Calculated properties

Crystal; Space group; System; Theory; Remark; Result
monoclinic Ga3P2As; Cm; -; MACE-MPA-0 (machine-learned potential); -; atomic volume 21.9 Å³/atom
monoclinic ordered Ta0.5Nb0.5SbO5; Pm; -; vdW-DF-C09; doubtful: it includes the strain energy of another functional's geometry; formation energy per atom -2.04 eV/atom
rhombohedral ordered Mg0.5Zn0.5SnO3; R3; +1% (11-20) biaxial strain; HSE06@PBE; -; calculated direct band gap 3.538 eV
orthorhombic CuPS2; Pnma; -; PBE+D3(BJ); doubtful; unit-cell parameter c 14.07 Å
cubic MgLa3; Pm-3m; -; MACE-MPA-0 (machine-learned potential); -; atomic volume 34.0 Å³/atom
monoclinic ordered Mg0.625Zn0.375S0.5Se0.5; Cm; using the Cd5Zn3S4Se4 cell parameters; revTPSS; -; conduction-band effective mass 0.19 m_e
Pb3HfNb2O9; Cmmm; +1% biaxial strain in the (100) plane; LDA; -; "maximum first-shell bond length around oxygen 2.048 Å; strain perpendicular to the (100) plane -1.205 %"
tetragonal KGdCo2O6; P4/mmm; -; SevenNet-0 (machine-learned potential); -; atomic volume 11.3 Å³/atom